DFT results

r2SCAN meta-GGA gives the Vac_Cd-Vac_Te associate in zinc-blende CdTe an E_bind (Vac_Cd[0] + Vac_Te[+2] ⇌ (Vac_Cd-Vac_Te)[+2], > 0 is attractive) of 0.73 eV and an E_bind (Vac_Cd[−2] + Vac_Te[+2] ⇌ (Vac_Cd-Vac_Te)[0], > 0 is attractive) of 1.59 eV.
r2SCAN+U predicts that the (10-10) facet of h-InMnO3 [No. 185] (top layer O, then MnInO, O and InMnO3) has a γ_surf of 1.1 J m-2.
r2SCAN meta-GGA predicts that the (100) facet of monoclinic Ru2Gd5O12 [No. 12] (top layer 2 Gd, then 2 O, from the bulk band edges) has an E_vac − E_VBM of 3.4 eV.
r2SCAN+U predicts that the (102) facet of triclinic V3BaO8 [No. 2] (top layer a half layer of O, then O, from the bulk band edges) has a conduction band minimum below the vacuum level of 5.1 eV.
HSE06 hybrid DFT gives a Vac_As center in orthorhombic SnBeAsP [No. 24] a (+1/0) charge transition level above the VBM of 0.52 eV, a (+1/0) charge transition level below the CBM of 0.86 eV, a (0/−1) charge transition level above the VBM of 0.88 eV and a (0/−1) charge transition level below the CBM of 0.50 eV.
r2SCAN with HSE06 band edges predicts that an O_i center in strontianite (SrCO3) has an unpaired electron number in the q = +1 state of 1, an unpaired electron number in the q = 0 state of 0.00, an unpaired electron number in the q = -1 state of 1 and an unpaired electron number in the q = -2 state of 0.00.
r2SCAN with HSE06 band edges predicts that Y on Ta's site in T-YTaO4 [I41/a] (remark: further charges may be stable) has an unpaired electron number in the q = 0 state of 0.00, an unpaired electron number in the q = -1 state of 1 and an unpaired electron number in the q = -2 state of 0.00.
r2SCAN meta-GGA gives the (11-20) facet of CuPt-ordered GaAs0.5P0.5 (top layer Ga2AsP, then Ga2AsP) a depth of empty surface states below the conduction band minimum of 0.30 eV and an isotropic surface stress f (tensile positive) of 0.6 N/m.